DFT results

Crystal  Symmetry  Functional  Result
BiAsTe3  P2_1/m  r2SCAN+rVV10 shifted to the HSE06 gap  refractive index at 589 nm (along b) 4.73; refractive index at 589 nm (nearly perpendicular to the bc plane) 5.45; refractive index at 589 nm (at 4° from c) 6.23
RbYbSb  P4/nmm  r2SCAN+rVV10 shifted to the HSE06 gap  theoretical onset above band gap 0.07 eV; onset of direct absorption at 10 per μm 1.99 eV; direct absorption at 589 nm 13 per μm; efficiency of an ideal solar cell 0.5 μm thick by direct absorption 23.6 %
FeGa2Se3S  P1  r2SCAN shifted to the HSE06 gap  refractive index at long wavelengths 2.37; electronic permittivity 5.60; refractive index at 589 nm 2.48; birefringence at long wavelengths 0.036; birefringence at 589 nm 0.041; Abbe number 14
Sr6Bi2O11  P1  r²SCAN  bulk modulus 88 GPa
LaCoRuSi2  I-4m2  HSE06  theoretical band gap 0.00 eV
Sr2ScHfAs4  P2/m  r2SCAN+rVV10  states at the Fermi level per eV per atom of its element (Sr 4d) 0.16; states at the Fermi level per eV per atom of its element (Sc 3d) 0.15; states at the Fermi level per eV per atom of its element (Hf 5d) 0.14; states at the Fermi level per eV per atom of its element (As 4s) 0.005; states at the Fermi level per eV per atom of its element (As 4p) 0.44
LiCoP3O9  P2_12_12_1  r2SCAN+U  theoretical band gap 3.76 eV
KScCrCl6  C2/c  r2SCAN+U+rVV10  energy above hull 14 meV/atom; density 2.36 g/cm³
C7H9N3O2  P-1  r2SCAN+rVV10  electron mass (at 13° from the normal to the ab plane) 1.6 m_e; electron mass (at 6° from [1−10]) 3.1 m_e; electron mass (at 14° from [110]) 16 m_e
Ca3CeTh2P6  C2/m  r2SCAN + SOC  r2SCAN gap with the coupling 0.75 eV
FeThBr  P-3m1  r2SCAN+rVV10  nearest neighbours (Fe–Fe) 2.39 Å; nearest neighbours (Fe–Th) 2.90 Å; nearest neighbours (Th–Br) 3.13 Å
Na2Ni2FeO6  C2/m  r2SCAN+U  hole mass (along a) 4.4 m_e; hole mass (along b) 35 m_e
C7H6ClNO2  P-1  r2SCAN+rVV10  field gradient Vzz (N) -9.47 ×10²¹ V/m²; field gradient's asymmetry (N) 0.17; quadrupole coupling size (N) 4.68 MHz; highest NQR line (N) 3.71 MHz; field gradient Vzz (Cl) 34.1 ×10²¹ V/m²; field gradient's asymmetry (Cl) 0.18
CdFeNpO6  P4_2nm  r2SCAN+U  nearest neighbours (Fe–O) 2.02 Å; nearest neighbours (Np–O) 2.02 Å; nearest neighbours (Cd–O) 2.21 Å
LaPd5  Cmmm  r²SCAN  mean Bader charge (La) 1.47 e; mean Bader charge (Pd) -0.29 e
Y2PdAu3Al4  P-4m2  r²SCAN  width of hyperbolic range 0.00 eV; mean interband ε2 from 800 to 2500 nm 32
LaMg5Ni  Cmcm  r²SCAN  plasma frequency 2.89 eV; rms Fermi velocity 4.66 ×10⁵ m/s; resistivity times mean free path 29.4 ×10⁻¹⁶ Ω m²; lowest plasma frequency 1.86 eV; highest plasma frequency 3.96 eV; resistivity times mean free path along best axis 16.4 ×10⁻¹⁶ Ω m²
Rh2FeAl  Fm-3m  r2SCAN + SOC  spin magnetisation 0.99 T
NaCaUCl6  P-31c  r2SCAN+U  distance to the next valence band of its spin 0.00 eV
CaPaMo2O8  I-4  r2SCAN+U  nearest neighbours (Mo–O) 1.86 Å; nearest neighbours (Pa–O) 2.21 Å; nearest neighbours (Ca–O) 2.34 Å
NiRe2O8·4H2O  P-1  r2SCAN+U+rVV10  elastic constant (C11) 43.5 GPa; elastic constant (C12) 21.4 GPa; elastic constant (C13) 22.5 GPa; elastic constant (C22) 29.9 GPa; elastic constant (C23) 14.8 GPa; elastic constant (C33) 45.4 GPa
KAl(CO3)2  R-3  r²SCAN  mean electron effective mass 1.30 m_e
Gd2SiBr2  P-3m1  r2SCAN+rVV10  mean electron effective mass 0.35 m_e
Ba4Sr4Cu7CoO24  Cm  r²SCAN  nearest neighbours (Co–O) 1.75 Å; nearest neighbours (Cu–O) 1.83 Å; nearest neighbours (Sr–O) 2.65 Å; nearest neighbours (Ba–O) 2.72 Å